First-principles data

Crystal  System  Theory  Electron affinity χ [eV]
S$_2$Ti  isolated sheet, parallel bilayer, S-on-S stacking  vdW-DF2  5.92